Calculated properties

At the HISS level, Rh2ZnAl in Fm-3m (+2% uniaxial strain along [001], other dimensions held) shows a calculated energy band gap of 0.00 eV.